Computed values

crystal  system  functional  remark  mean linear strain ε_lin if the fixed-cell constraint were released [%]  dopant lattice expansion coefficient β = (Δa/a)/N [Å3]  computed strain-only band gap change ΔEg on doping [eV]
heavily doped AlSb (F-43m) with 1.56% substitution of Al by Sn ([Sn] = 2.7×10²⁰ cm⁻³)  ordered neutral dopants, lattice constants fixed at pristine r2SCAN+rVV10 values  r²SCAN  not checked against measurements  0.121  4.53  0.005